Simulation summary

When dissociative electron capture by gaseous RuF₂Cl₂ to give RuF₂Cl + Cl⁻ is calculated with ωB97M-V//ωB97X-D3(BJ) (remark: not checked against measurements; a ground state's spin is unsure), the thermochemical onset at 0 K is -1.52 eV.